First-principles data

Calculations on orthorhombic Fr₂NiH₃F (Fmm2, orthorhombic) with DFT (r2SCAN) yield an excess enthalpy over a mechanical mixture of I4/mmm Fr₂NiH₄ and I4/mmm Fr₂NiF₄ of -17.70 meV/atom.